Task: estimate the dielectric-dependent r²SCAN hybrid on r²SCAN geometries result for the 90° Shockley partial on (0001) in hexagonal silicon carbide [P6₃mc, hexagonal] (4H polytype, Burgers vector 1/3⟨1-100⟩, line along ⟨11-20⟩, glide plane (0001), core structure: glide set, with the single-period reconstruction, dipole array with cores 19 Å apart) (remark: not checked against measurements).
Answer: line energy (core, elastic and stacking fault parts, mean of the C and Si cores) 1.505 eV/Å

Q: What does r2SCAN give for an O atom (bonded to 2 In and 1 Ga; 3.83 Å from the defect) at an O vacancy (charge 0; the missing O was bonded to 2 In and 2 Zn; nearest metals In at 1.4 Å, Zn at 2.0 Å, Zn at 2.0 Å, Zn at 3.3 Å and Ga at 3.3 Å) in amorphous phase of InGaZnO₄ (270 K/ps quench) (remark: such values missed their lab check; a learned potential made the glass; the structure isn't a minimum in HSE06; includes a lasting rearrangement of the glass)?
A: The quadrupole coupling C_Q of ¹⁷O is 5.37 MHz and the field-gradient asymmetry η is 0.47.

Q: What does transition-state theory with Eckart tunneling on PW6B95-D3(BJ)//ωB97X-D3(BJ) give for the gas-phase ligand exchange TaF5 + SiH2I2 → TaF4I + SiH2FI (remark: not checked against measurements)?
A: The log10 of the rate constant in cm³ molecule⁻¹ s⁻¹ (100 °C, high-pressure limit) is -20.3, the log10 of the rate constant in cm³ molecule⁻¹ s⁻¹ (200 °C, high-pressure limit) is -19.2, the log10 of the rate constant in cm³ molecule⁻¹ s⁻¹ (300 °C, high-pressure limit) is -18.4 and the log10 of the rate constant in cm³ molecule⁻¹ s⁻¹ (400 °C, high-pressure limit) is -17.8.

Q: What does r²SCAN+rVV10 give for GaMe3 adsorbed on bare θ-TaN(0001), ending in Ta (coverage 1.12 per nm², intact) (remark: this method missed its lab check; the surface is metastable, as it has a lower form; at best metastable, as a reacted form is lower in r2SCAN+rVV10)?
A: The adsorption energy (negative if bound) is -2.54 eV.

Task: estimate the r²SCAN+rVV10 result for wurtzite Zn0.67Mg0.33O with Zr on 2.08% of the cation sites and compensating vacancies on 2.08% of the cation sites (stress-free, one quasi-random Zn30Mg16ZrO48 cell, single domain).
Answer: clamped-ion piezoelectric constant e33 -0.41 C/m², internal-strain part of the piezoelectric constant e33 2.36 C/m² and clamped-ion elastic constant C33 281 GPa

Q: What does PBEsol ΔSCF on HSE06 geometries give for an In atom (bonded to 5 O at 2.08 to 2.18 Å; 2.6 Å from the defect's centre; 4.5 Å into the amorphous InGaZnO4 from the interface) at an O vacancy (charge 0; 5.2 Å into the amorphous InGaZnO4 from the interface) in a stack of a-HfO₂-coated a-InGaZnO₄ (remark: atoms' shifts narrowly missed their lab check; one small model of the interface)?
A: The core-level In 3d binding-energy shift (relative to the mean line inside the amorphous InGaZnO4 without the defect) is 0.05 eV, the initial-state part of the In 3d shift (relative to the mean line inside the amorphous InGaZnO4 without the defect) is 0.12 eV and the final-state (screening) part of the In 3d shift (relative to the mean line inside the amorphous InGaZnO4 without the defect) is -0.07 eV.

Task: estimate the r²SCAN+rVV10 on rescaled rev-vdW-DF2 geometries result for Ta in place of one Si atom in the top plane of the Ru/Si-terminated CsCl-type RuSi(110) surface (remark: the same calculation in rev-vdW-DF2 missed its lab check on pure metals).
Answer: substitution energy (Ta taken from solid Ta, Si returned to solid Si) 0.51 eV and segregation energy (from the like site 4.2 Å deep, negative if this site is favored) 0.08 eV

Q: What does ωB97M-V/SMD//B3LYP-D4 give for the Si-O bond-breaking reaction between H2O and Si(OH)F₂-OH in liquid water (3 further explicit waters, in pure water, associative path) (remark: this method missed its lab check; a lower path may exist)?
A: The Gibbs energy barrier at 25 °C (largest rise from the reactants or any minimum reached first) is 68.8 kJ/mol and the log10 of the Eyring rate per bond in s⁻¹ (25 °C, in pure water) is 0.7.

Q: What does HSE06-D3(BJ)//r²SCAN+rVV10 give for the etch step (*Si)(*SiH)2SiH + HBr(g) → (*Si)(*SiH)SiHBr + *SiH2 (HBr breaking the Si-Si chain bond) on Si(110), with one H on each top Si atom (1.25 nm² cell) (remark: its k-points omit Γ, so the gap may be too wide)?
A: The calculated gap of the thin slab with its surface states (before the step) is 2.51 eV, the highest occupied level of the slab (before the step, relative to vacuum) is -5.54 eV, the lowest unoccupied level of the slab (before the step, relative to vacuum) is -3.03 eV, the calculated gap of the thin slab with its surface states (at the transition state) is 2.36 eV and the calculated gap of the thin slab with its surface states (with the products adsorbed) is 2.48 eV.

Q: What does r²SCAN+rVV10 give for one CH4 molecule in a-Si:H (10% H, H₁₂Si₁₀₈ cell) (at one cell's lowest site, centred 2.51 Å from the nearest atom of the undisturbed glass, closest contact H to H 2.25 Å, at rest) (remark: a learned potential made the glass)?
A: The harmonic wavenumber of the guest with the glass held still (13th highest mode) is 180 cm-1 and the harmonic wavenumber of the guest with the glass held still (14th highest mode) is 130 cm-1.

Task: estimate the HSE06 on r²SCAN+rVV10 geometries result for wurtzite Ga₀.₇₅Sc₀.₂₅N:O with 12.5% anion-site substitution and 4.17% of cation sites vacant for charge compensation (stress-free, one quasi-random Ga34Sc12N42O6 cell, lowest unconstrained path found for polarization reversal in 48 formula units) (remark: not checked against measurements).
Answer: switching barrier 73.5 meV per formula unit

Task: estimate the PBE0-D3(BJ)/SMD//B3LYP-D4 result for the reaction Si(OH)₃(CH₃) + HF → CH₄ + SiF(OH)₃ in aqueous solution (undissociated molecules at 1 mol/L in pure water, no explicit solvent) (remark: checked against only a few measurements; the continuum hydrates HF too weakly).
Answer: Gibbs energy of reaction at 25 °C -126.5 kJ/mol

Q: What does HSE06 give for wurtzite GaN co-doped with Zn (4.17% of cation sites) and Nb (2.08% of cation sites) (stress-free, one quasi-random Ga45Zn2NbN48 cell, single domain) (remark: the same calculation in r2SCAN+rVV10 missed its lab check)?
A: The piezoelectric constant d33 is 2.8 pm/V, the piezoelectric constant d31 is -1.4 pm/V, the piezoelectric constant d15 is -2.9 pm/V and the piezoelectric constant d33,f of a clamped film (along c) is 2.08 pm/V.

Task: estimate the PBEsol ΔSCF on r²SCAN+rVV10 geometries result for an Al atom (bonded to 4 C; one of 2 alike) of gaseous trimethylaluminium dimer (Al2Me6) (isolated molecule) (remark: its lab check passed, but lacked some of these elements).
Answer: core-level Al 2p3/2 binding-energy shift (relative to Al bonded to 3 Cl in gaseous AlCl3) -3.56 eV

Task: estimate the a collision-limit estimate on PBE0-D3(BJ) result for the gas-phase reaction In(SiMe3)Cl2 → InCl2 + SiMe3 (remark: not checked against measurements).
Answer: log10 of an upper bound on the high-pressure rate constant in s⁻¹ (200 °C) -11.1, log10 of an upper bound on the high-pressure rate constant in s⁻¹ (300 °C) -6.0 and log10 of an upper bound on the high-pressure rate constant in s⁻¹ (400 °C) -2.4

Task: estimate the r²SCAN on HSE06 geometries result for the C(Si) defect in β-silicon nitride [P6₃/m, hexagonal] (charge +1, spin 1/2, about Cs symmetry, nucleus: Si with 4 N at 1.72 to 1.73 Å, 1.72 Å from the atom with the most spin) (remark: the isotropic part lacks core polarization).
Answer: isotropic ²⁹Si hyperfine coupling a 30.7 MHz and axial ²⁹Si hyperfine coupling b (A∥ = a + 2b) 0.69 MHz

Task: estimate the HSE06 result for the W(Al) defect in YAG (YAG) (on the 16a site with 6 O neighbours at a mean 1.92 Å).
Answer: highest stable charge 3 e

Task: estimate the DD-r²SCAN result for the Ga(Sn) defect in rutile tin dioxide (in its lowest form at each charge) (remark: the supercell may bias an open shell's anisotropy; not checked against measurements).
Answer: slope of the formation energy with tensile biaxial strain in the (001) plane (charge 0) 29 meV/% and slope of the formation energy with tensile strain under uniaxial stress along [100] (charge 0) 6 meV/%

Q: What does r²SCAN+SOC give for cubic Laves phase MgCu₂ (remark: not checked against measurements)?
A: The ballistic conductance per area (across the (001) plane) is 0.913 ×10¹⁵ S/m², the ballistic conductance per area (across the (110) plane) is 0.953 ×10¹⁵ S/m², the ballistic conductance per area (across the (111) plane) is 0.896 ×10¹⁵ S/m² and the ballistic conductance per area (mean over all planes) is 0.930 ×10¹⁵ S/m².

Q: What does CCSD(T)//ωB97X-D3(BJ) give for the gas-phase dissociative ionization e⁻ + InH2Cl → InH2⁺ + Cl + 2 e⁻ (remark: not checked against measurements)?
A: The thermochemical threshold energy at 0 K is 10.87 eV.

Q: What does r²SCAN+rVV10 give for a gain peak (mostly the O-H stretch of OH bonded to Hf and Si) in the infrared difference spectrum (after less before, reacting groups only, field normal to the surface, 20 cm-1 line width) of the step O-HfCl3* + H2O → O-HfCl2(OH)* + HCl (earlier: HfCl4 binds at O-H and loses Cl as HCl) on alpha-cristobalite SiO₂ (101) surface carrying 4.9 × 10¹⁴ single silanols/cm² (1.6 nm² cell) (remark: such values missed their lab check in r2SCAN+rVV10; the product may have lower forms)?
A: The harmonic wavenumber is 3700 cm-1.

Task: estimate the ωB97X-D3(BJ) result for gaseous Pt(CH3O)(MeCp)(CH3)2.
Answer: dipole moment 3.32 D

Q: What does PBEsol ΔSCF on r²SCAN+rVV10 geometries give for a C atom (in C6H14NSi; bonded to H, N and 2 C; one of 2 alike) of reacted SiH3(NiPr2) (split into C6H14NSi (on O and Ru) and 3 × H (on Ru)) on Ru(0001)-(2×2) with 0.25 ML of O in hcp sites (coverage 0.99 per nm²) (remark: its lab check passed, but had no case like this; other products may be lower; the hole is probably overscreened in this small cell)?
A: The core-level C 1s binding energy (from the Fermi level, calibrated to one measured line) is 285.66 eV.

Q: What does r²SCAN on r²SCAN+rVV10 geometries give for the reaction Zr-O + NH3 → Zr-NH2 + H-O of one molecule with one Zr-O bond in ZrO₂ in non-crystalline form (at one 2.02 Å bond picked for a low transition state, with the attacked Zr bonded to 6 O, and the leaving O to 3 Zr at angles of 130° and 132° to the bond) (remark: not checked against measurements; a learned potential made the glass; other bonds change too; the search is unsure in glasses with a metal)?
A: The energy of the molecule beside the bond before it reacts (relative to the free gas and the empty glass) is 0.12 eV.

Task: estimate the PBE0-D3(BJ) result for the gas-phase reaction TiCl4(NCMe) → TiCl4 + MeCN (NCMe: acetonitrile).
Answer: Ti-N distance to the leaving ligand in the reactant 2.267 Å, total Wiberg-Mayer bond order to the leaving ligand 0.27, relaxed force constant of the bond that breaks 60 N/m, Bader charge on the leaving ligand in the reactant 0.05 e and electronic dissociation energy to unrelaxed fragments 79 kJ/mol

Task: estimate the ωB97M-V//ωB97X-D3(BJ) result for the gas-phase ion-pair formation e⁻ + ZrCp(OH)3 → Zr(OH)3⁺ + Cp⁻ + e⁻ (remark: not checked against measurements).
Answer: thermochemical threshold energy at 0 K 8.49 eV

Task: estimate the r²SCAN + transition-state theory with r²SCAN vibrations result for silicon-on-nickel-site plus nickel monovacancy pair in orthorhombic nickel monosilicide [Pnma, orthorhombic] (remark: this method missed its lab check on diffusion in compounds; a lower path may exist).
Answer: log10 of the defect's own diffusion coefficient in cm²/s at 300 °C (along c) -21.3

Task: estimate the r2SCAN result for H interstitial in amorphous Ga-Zn-O (Ga:Zn = 1:1) (charge -1, with H bonded to Zn at 1.64 Å, Ga at 1.77 Å, and 2.46 Å from the nearest O) (remark: a learned potential made the glass; this method's wavenumbers just missed their lab check).
Answer: highest harmonic wavenumber of H 1552 cm-1 and Bader charge of H -0.45 e

Q: What does r²SCAN+rVV10 give for the antipolar Pbca phase of Hf₀.₅Zr₀.₅O₂ with 25% Ce substitution on the cation sublattice (stress-free, one quasi-random Hf12Zr12Ce8O64 cell)?
A: The shortest edge of the pseudocubic cell is 5.140 Å, the middle edge of the pseudocubic cell is 5.172 Å and the longest edge of the pseudocubic cell is 5.310 Å.

Q: What does r²SCAN-D4//ωB97X-D3(BJ) give for gaseous GeH3(NEtMe) (name: (ethylmethylamino)germane) (remark: not checked against measurements)?
A: The vertical ionization energy is 7.99 eV and the adiabatic ionization energy is 7.38 eV.

Q: What does LAK on r²SCAN geometries give for an O atom (bonded to 2 In and 2 Zn at 1.94 to 2.10 Å) in amorphous In-Ga-Zn oxide (In:Ga:Zn = 2:1:1) (defect-free, quenched sample 4) (remark: such values missed their lab check; a learned potential made the glass)?
A: The quadrupole coupling C_Q of ¹⁷O is 1.51 MHz.

Task: estimate the r2SCAN result for a Zn atom (bonded to 4 O; 3.20 Å from the defect) at an O vacancy holding one H (charge +1; as H on metal; the missing O was bonded to 2 In and 1 Zn; nearest metals In at 2.1 Å, In at 2.1 Å, Zn at 2.2 Å, In at 3.2 Å and Zn at 3.2 Å) in amorphous In-Ga-Zn oxide (In:Ga:Zn = 5:1:3) (remark: not checked against measurements; a learned potential made the glass; without the cell's charged background, about 0.2 eV higher per unit of positive charge; with the core hole its sign may differ).
Answer: initial-state Zn 1s binding-energy shift (relative to its element's mean in the defect-free film) 0.17 eV and initial-state Zn 1s binding-energy shift (relative to the same atom without the defect) -0.02 eV